{"compound": "TeSbCl", "space_group": "P3m1", "method": "HSE06+D3", "bulk modulus K [GPa]": 19}
{"compound": "LaAgGe2Al", "space_group": "I-4m2", "method": "GGA-PBEsol", "bulk modulus K [GPa]": 85}
{"compound": "HfTiSe2Te2", "space_group": "Cm", "method": "rVV10", "bulk modulus K [GPa]": 32}
{"compound": "Ta2W2Ir", "space_group": "I4/mmm", "method": "HSE06", "bulk modulus K [GPa]": 290}
{"compound": "Fe2Ru5Si", "space_group": "Pbam", "method": "GGA-PBEsol", "remark": "not the ground state", "bulk modulus K [GPa]": 271}
{"compound": "RbRhS2", "space_group": "R-3m", "method": "GGA-PBEsol", "bulk modulus K [GPa]": 72}
{"compound": "PbSbAsO6", "space_group": "P312", "method": "GGA-PBEsol", "bulk modulus K [GPa]": 112}
{"compound": "MgGeTeO6", "space_group": "P312", "method": "r²SCAN", "bulk modulus K [GPa]": 140}
{"compound": "BeCd3S4", "space_group": "I-42m", "method": "GGA-PBEsol", "bulk modulus K [GPa]": 70}
{"compound": "CsK2F3", "space_group": "P-3m1", "method": "r²SCAN", "bulk modulus K [GPa]": 32}
{"compound": "CaTl2Se2O8", "space_group": "R-3m", "method": "SevenNet-0 (machine-learned potential)", "bulk modulus K [GPa]": 14}
{"compound": "Y2SSe2", "space_group": "R3m", "system": "on the lattice of Bi2SSe2", "method": "rev-vdW-DF2", "bulk modulus K [GPa]": 25}
{"compound": "Ba2VO4", "space_group": "I4/mmm", "method": "r²SCAN", "bulk modulus K [GPa]": 98}
{"compound": "Sr2AuO2I", "space_group": "R-3m", "method": "vdW-DF", "bulk modulus K [GPa]": 44}
{"compound": "CoNi2Cu2Al5", "space_group": "P4mm", "method": "GGA-PBEsol", "bulk modulus K [GPa]": 157}
{"compound": "Ti8Ni3Ag", "space_group": "P4/mmm", "method": "r²SCAN", "bulk modulus K [GPa]": 142}